Computed values

formula & symmetry & system & theory & remark & result \\
\hline
Cu$_{2}$WS$_{4}$ & P$\bar{4}$2m & 2D sheet, 4L & optB88-vdW & - & cleavage energy E$_{cl}$ 0.36 J/m2 \\
(100) Li$_{4}$Mg surface & C2/m & 20.5 Å slab & DFT (LDA) & - & E$_{vac}$ − E$_{F}$ 2.88 eV \\
Zr4CN3 & P2/m & Cl substituting for N (site 1 of 3), 1 in 12 & DFT (r2SCAN) & - & average DOS within approximately ±0.4 eV of the Fermi level 0.232 states/eV per atom \\
NaLi$_{3}$F$_{4}$ & Pm$\bar{3}$m & - & DFT-PBEsol & doubtful & low-frequency dielectric constant 25.6 \\